Calculations on *CH3NH → *CH3N + *H on the Al/Ir-terminated IrAl(110) facet with rev-vdW-DF2 (remark: not checked against measurements) yield a reaction energy for separately adsorbed reactants and products of -0.32 eV.
Calculations on the reaction of adsorbed hfac with adsorbed N2H4 to give adsorbed Hhfac and adsorbed NH2NH on Rh(111) (Hhfac: hexafluoroacetylacetone (enol), hfac: hexafluoroacetylacetonate) with optB88-vdW//rev-vdW-DF2 (remark: not checked against measurements) yield a reaction energy for separately adsorbed reactants and products of -0.29 eV.
Calculations on the reaction [C5H14NSi]* + CoCp(CO)2 → C5H5* + [C5H14NSi]Co(CO)2* (CoCp(CO)2 = dicarbonyl(cyclopentadienyl)cobalt) at a full inhibitor layer of (dimethylamino)trimethylsilane (bound by SiMe3(NMe2) → SiC5H14N* + ½ H2; 1.9 per nm²) on bare Ru(0001) surface (in-plane cell area 1.57 nm²) with optB88-vdW//r2SCAN+rVV10 (remark: not checked against measurements) yield a reaction energy from the separated reactants to the adsorbed products of 0.45 eV.
Calculations on the reaction CH3NH2* → CH3NH* + H* on Sc/Si-terminated ScSi(010) (axes c < a < b) with rev-vdW-DF2 (remark: not checked against measurements; the program warned about an electronic state) yield a reaction energy for separately adsorbed reactants and products of -0.58 eV.
With r2SCAN+rVV10//rev-vdW-DF2, we obtain for the conversion of adsorbed WO2Cl2 and adsorbed SiH3 into adsorbed WO2Cl and adsorbed SiH3Cl on Si-terminated tetragonal WSi2(112) (remark: this method puts whole depositions too far uphill) a reaction energy for separately adsorbed reactants and products of 0.40 eV.
With rev-vdW-DF2//r2SCAN+rVV10, we obtain for the reaction [C2H3O2]* + Mo(PhEt)2 → [C2H3O2]Mo(PhEt)* + PhEt (Mo(PhEt)2 = bis(ethylbenzene)molybdenum) at a full inhibitor layer of acetic acid (bound by AcOH → C2H3O2* + ½ H2; 5.6 per nm²), less one molecule per cell, on TiN(100) (clean surface) (in-plane cell area 1.78 nm²) (remark: not checked against measurements) a reaction energy from the separated reactants to the adsorbed products of -0.96 eV and a ΔEr for non-interacting reactants going to non-interacting products of -0.61 eV.
With optB88-vdW//r2SCAN+rVV10, we obtain for the reaction MoCl5 → MoCl4* + Cl* at a full inhibitor layer of pinacolborane (bound by HBpin → BC6H12O2* + ½ H2; 2.6 per nm²) on bare Mo(110) surface (in-plane cell area 1.54 nm²) (remark: not checked against measurements; a product has no bond to the surface, and might desorb) a reaction energy from the separated reactants to the adsorbed products of -2.01 eV.
With rev-vdW-DF2//r2SCAN+rVV10, we obtain for the reaction H* + H* → H2(g) (recombinative desorption) at the two atoms of one dimer (Si-H and Si-H) on hydrogen-terminated Si(001)-2×1 surface (in-plane supercell area 2.36 nm²) (remark: not checked against measurements) a net reaction energy to the desorbed, separated products of 1.97 eV, a reaction energy with products still adsorbed of 1.91 eV and a desorption energy of the gas-phase product of 0.06 eV.